DFT results

With SevenNet-l3i5 (machine-learned potential), we obtain for orthorhombic Ti3Ni4Ge2Sn2 (Immm) a formation energy per atom of -0.42 eV per atom.
With HSE06 hybrid DFT, we obtain for a (11-20) slab of rhombohedral La2YSc (R3m) (3.5 Å film) a DOS near E_F (about ±0.2 eV) of 1.582 states/eV per atom.
Calculations on orthorhombic Zr2PdSi2 (Immm) with DFT (PBEsol) (remark: without LO-TO splitting) yield a top zone-centre optical mode of 443 1/cm.
With DFT (PBEsol), we obtain for a (110) slab of tetragonal MoP (I4_1md) (6.8 Å film) a WF of 4.39 eV.